Calculated properties

We ran LAK on r²SCAN geometries on InGaZnO4 (space group R3m) doped with 3.1×10²¹ cm⁻³ Pb on 25% of the Zn sites (crystal with Ga and Zn in separate layers, periodic array of neutral dopants, at the undoped r2SCAN lattice, site symmetry m, no spin-orbit coupling) (remark: not checked against measurements; the host is distorted throughout the cell) and found that its theoretical band center of the Pb s-derived in-gap state above the valence band edge is 1.62 eV, its theoretical bottom of the Pb s level in the gap, above the valence band edge is 1.10 eV, its theoretical upper band edge of the Pb s-derived gap state, measured from the VBM is 1.80 eV, its filled fraction of the Pb s in-gap level is 100 % and its Pb localization of the in-gap Pb-s level is 30 %.